{"compound": "Cs2TlHgBr2Cl4", "space_group": "I4/mmm", "method": "r2SCAN+rVV10", "volume [Å³/atom]": 32.5}
{"compound": "Na2TiNiH6", "space_group": "P4mm, #99", "method": "r2SCAN+rVV10", "volume [Å³/atom]": 8.6}
{"compound": "MgRh2Si2", "space_group": "I4/mmm, #139", "method": "r²SCAN", "volume [Å³/atom]": 15.5}
{"compound": "Cs2ZnBrF3", "space_group": "P4mm", "method": "r2SCAN+rVV10", "volume [Å³/atom]": 23.0}
{"compound": "CsBeI3", "space_group": "Immm, #71", "method": "r2SCAN+rVV10", "volume [Å³/atom]": 39.8}
{"compound": "ordered K0.5Na0.5BO2", "space_group": "C2, #5", "method": "HSE", "volume [Å³/atom]": 13.0}
{"compound": "Cs5TaCu2P4", "space_group": "P21/c", "method": "r²SCAN", "volume [Å³/atom]": 34.0}
{"compound": "Na24BeTe7F12", "space_group": "P3m1, #156", "method": "r²SCAN", "volume [Å³/atom]": 18.9}